First-principles data

harmonic transition-state theory on optB88-vdW//rev-vdW-DF2 run on the reaction Rh(C2H4)2(acac)* → Rh(CH3C(O)CHC(CH2)O)(C2H4)2* + H* on Rh(111) precovered with 10.2 H per nm², 1.57 nm² cell, acac: acetylacetonate (remark: the same calculation in rev-vdW-DF2 missed its lab check on clean surfaces' barriers; may be too fast, as any rise to the separated fragments isn't counted) finished: 200 °C forward rate constant, log10(k/s⁻¹) = 8.0, 300 °C forward rate constant, log10(k/s⁻¹) = 8.9, 400 °C forward rate constant, log10(k/s⁻¹) = 9.6
harmonic transition-state theory on rev-vdW-DF2 run on reaction CHCCCHCHO* + O* → CHCCCHCO* + OH* on the Ir(100) surface (remark: this method missed its lab check on barriers) finished: common logarithm of the rate constant of the forward reaction in s⁻¹ per site, at 200 °C and unit coverages = 2.6, common logarithm of the rate constant of the forward reaction in s⁻¹ per site, at 300 °C and unit coverages = 4.4, common logarithm of the rate constant of the forward reaction in s⁻¹ per site, at 400 °C and unit coverages = 5.7